When the (010) surface of V3Mo2Ru (space group Cmmm) (19.2 Å film) is calculated with DFT (PBEsol), the average DOS within approximately ±0.2 eV of the Fermi level is 0.717 states/eV per atom.
When a (100)-oriented film of BiCa<sub>2</sub>Pd<sub>2</sub> (film thickness ~8 Å, plane indexed on the ordered lattice, Mg replacing the outermost Ca atoms) is calculated with DFT (PBEsol) (remark: doubtful), the average DOS within approximately ±0.2 eV of the Fermi level is 0.366 states/eV per atom.
When a Hf<sub>Zr</sub> center in N<sub>2</sub>NbZr (space group No. 186) (25% Hf doping) is calculated with r2SCAN meta-GGA, the average DOS within approximately ±0.4 eV of the Fermi level is 0.355 states/eV per atom.
We ran r2SCAN meta-GGA on Fe<sub>3</sub>GaTa<sub>2</sub> (space group No. 194) and found that its cell volume per atom is 13.6 Å^3/atom.
When a neutral V<sub>Ni</sub> center in FNiO<sub>2</sub> (space group No. 20) (32-atom supercell) is calculated with r2SCAN meta-GGA, the average DOS within approximately ±0.4 eV of the Fermi level is 0.159 states/eV per atom, the near-E<sub>F</sub> spin polarization is 85.40 %, the total magnetic moment per cell is 4 μB and the maximum site-projected spin moment is 1.308 μB.
When Mg substituting for Al in In3GaAl2N6 (space group C2) (1 in 8) is calculated with DFT (PBEsol), the substitution energy E<sub>sub</sub> is 2.89 eV.
When Mn3Fe3Co5Si5 (space group R3m) is calculated with r2SCAN meta-GGA, the average DOS within approximately ±0.4 eV of the Fermi level is 0.494 states/eV per atom, the near-E<sub>F</sub> spin polarization is 72.63 % and the maximum site-projected spin moment is 3.044 μB.
We ran PET-OMat-S (machine-learned potential) on a Ge<sub>Ga</sub> center in GaN<sub>2</sub>NiTi<sub>4</sub> (space group No. 187) (site fraction 1/4) and found that its substitution energy E<sub>sub</sub> is -0.15 eV.
When the (100) facet of Ga<sub>3</sub>MgPt (space group No. 107) (7.6 Å thick) is calculated with r2SCAN meta-GGA, the average nearest-neighbor distance is 2.524 Å, the distance between the top and bottom atomic planes of the slab is 7.695 Å and the minimum atomic pair distance r<sub>min</sub> is 2.386 Å.
We ran r2SCAN meta-GGA on a neutral V<sub>In</sub> center in AgInSn (space group No. 10) (24-atom supercell, elemental reference states) and found that its formation energy is 0.65 eV.
When the (110) surface of RhPdNiAl (space group F-43m) (6.3 Å film) is calculated with DFT (PBEsol), the electron work function is 4.94 eV.
We ran MACE-MPA-0 (machine-learned potential) on Au<sub>3</sub>GaInSb (space group No. 11) (remark: without LO-TO splitting) and found that its highest-frequency Γ mode without LO–TO splitting is 142 cm-1.
When a neutral Se<sub>In</sub> center in a sheet of InSb<sub>2</sub>Se (36-atom supercell) is calculated with TM (remark: doubtful), the electron work function is 5.33 eV.
When O substituting for N (next to 1 Al) in In3AlN3P (space group P3m1) (1 in 12) is calculated with optPBE-vdW (remark: doubtful: it includes the strain energy of another functional's geometry), the substitution energy E<sub>sub</sub> is -2.22 eV.
When AuCo<sub>2</sub>In<sub>6</sub>Pd (space group No. 6) is calculated with r2SCAN meta-GGA, the average distance from Co to its 11 nearest neighbors is 2.822 Å.
We ran r2SCAN meta-GGA on the (010) surface plane of strontium hafnium bismuth oxide Sr₂HfBiO₆ (space group P2₁/c) (film thickness 11.9 Å) and found that its electron affinity is 3.71 eV.
When a neutral V<sub>Nb</sub> center (next to 3 Nb and 5 Ru) in Nb<sub>2</sub>Ru (space group No. 164) (54-atom supercell) is calculated with r2SCAN+SOC, the average DOS within approximately ±0.4 eV of the Fermi level is 0.579 states/eV per atom.
When a Cr<sub>Nb</sub> center in NbW<sub>7</sub> (space group No. 123) (site fraction 1/4) is calculated with HSE06 hybrid DFT, the substitution energy E<sub>sub</sub> is 1.80 eV.
When Al<sub>3</sub>In<sub>2</sub>N<sub>7</sub>Sc<sub>2</sub> (space group No. 166) is calculated with PBE0, the calculated max. energy gap near E<sub>F</sub> is 3.311 eV and the calculated HOMO-LUMO gap is 3.311 eV.
We ran DFT-LDA on 2H-metallic silver and found that its average DOS within approximately ±0.4 eV of the Fermi level is 0.285 states/eV per atom.
When a Hf<sub>Sc</sub> center in AsSc<sub>2</sub>Sn (space group No. 166) (site fraction 1/14) is calculated with HSE06 hybrid DFT, the average DOS within approximately ±0.4 eV of the Fermi level is 0.297 states/eV per atom.
When Ag substituting for Hg in Ca2HgI4 (space group R-3m) (1 in 4) is calculated with DFT-LDA, the calculated max. energy gap near E<sub>F</sub> is 1.425 eV and the calculated HOMO-LUMO gap is 0.000 eV.
We ran SG4 on the (100) surface of LaRuIrB2 (space group I-4m2) (3.9 Å film) and found that its average DOS within approximately ±0.2 eV of the Fermi level is 0.659 states/eV per atom.
When Mo<sub>3</sub>Nb<sub>2</sub>W (space group No. 65) is calculated with PET-OMAD-S (machine-learned potential), the formation energy from the elements is -0.09 eV per atom.